* Al1 As3 In5 N3 [P3m1]: SevenNet-0 (machine-learned potential) enthalpy of formation 0.12 eV atom⁻¹
* Sn4TeS7 [P3m1]: r2SCAN+D3(BJ) enthalpy of formation -0.52 eV atom⁻¹
* C2 N2 S3 [Pnma]: SevenNet-l3i5+D3(BJ) (machine-learned potential) (remark: doubtful: it relaxed to a cell whose proportions differ from the given one's by over 8%) enthalpy of formation 0.32 eV atom⁻¹
* MnFe2Al3 [P4/mmm]: DFT-HSE06 (remark: doubtful: it relaxed to a cell whose proportions differ from the given one's by over 8%) enthalpy of formation -0.15 eV atom⁻¹